Task: estimate the PBEsol result for Ga₄N₃P (space group Amm2).
Answer: compression modulus 141 GPa

Q: What does GFN1-xTB (tight binding) give for HfSi₅N₈ (space group I-4) (remark: doubtful: the cell is unstable against strain in DFT)?
A: The compression modulus is 189 GPa.

Task: estimate the rVV10 result for CrMnSe4 (space group C2/m).
Answer: compression modulus 45 GPa

Task: estimate the PBEsol result for Fe₆GaIn (space group P4/mmm) (at the lattice parameters of Fe₆GaAl).
Answer: compression modulus 234 GPa

Task: estimate the HSE06 result for ZrCu₄Cd (space group F-43m).
Answer: compression modulus 125 GPa

Q: What does MACE-MPA-0 (machine-learned potential) give for PdAg₂O (space group Cmcm)?
A: The compression modulus is 79 GPa.

Q: What does MACE-MPA-0 (machine-learned potential) give for cubic RbCdCl3 (space group Pm-3m)?
A: The compression modulus is 25 GPa.

Q: What does LDA give for CrRh2Ni9 (space group P4/mmm) (remark: doubtful)?
A: The compression modulus is 267 GPa.

Task: estimate the HSE06 result for ThBi (space group P6₃/mmc).
Answer: compression modulus 72 GPa

As measured, unstrained NbC (Fm-3m) has a bulk modulus of 300 GPa (ultrasonic).
Q: What does MACE-MPA-0 (machine-learned potential) give for niobium monocarbide (NbC) (space group Fm-3m) (at the lattice parameters of HfC)?
A: The compression modulus is 194 GPa.

Q: What does PBEsol give for Nb₈CuNi₃ (space group C2/m)?
A: The compression modulus is 193 GPa.

Q: What does PET-OMat-S (machine-learned potential) give for Sc₂CrAu₉ (space group P4/mmm)?
A: The compression modulus is 124 GPa.

Task: estimate the r2SCAN result for Ti₂WAl₂ (space group P4/mbm).
Answer: compression modulus 152 GPa

In the lab, NbO2 (I41/a) shows a bulk modulus of 235 GPa.
Task: estimate the SevenNet-l3i5 (machine-learned potential) result for rutile NbO2 (space group P42/mnm).
Answer: compression modulus 237 GPa

Task: estimate the PET-OMat-S+D3(BJ) (machine-learned potential) result for Ba4PbSeI2 (space group P2/m).
Answer: compression modulus 20 GPa

Task: estimate the SevenNet-0 (machine-learned potential) result for MgHgTe₂ (space group Aem2).
Answer: compression modulus 35 GPa